First-principles data

antipolar orthorhombic (Pbca) ZrO2 co-doped with 6.25 cat.% Ga and 6.25 cat.% V, stress-free, one quasi-random Zr28Ga2V2O64 cell | r²SCAN (remark: not checked against measurements) | energy relative to the monoclinic phase 69.0 meV per formula unit